First-principles data

With r²SCAN+rVV10, we obtain for the reaction O-H* + VCl4 → O-VCl3* + HCl (first ligand exchange) on α-cristobalite SiO2(101) with 4.9 single Si-OH groups per nm² (1.63 nm² cell) a V-O bond length of the newly formed bond in the product of 1.75 Å.